compound; space group; system; method; remark; change in the relaxed work of separation per Cu atom (its segregation energy from the crystal to the new surface, negative if it embrittles) [eV]; relative change in the relaxed work of separation (from the pure crystal's) [%]
Ru; No. 194; decohesion at a (0001) layer of copper atoms substituting for ruthenium, 1 Cu per primitive in-plane unit cell (planar density 15.79 × 10¹⁴ cm⁻²), electrically neutral cell, fracture plane between layers originally 2.13 Å apart; DFT-r2SCAN; this method missed its lab check; -0.70; -31.6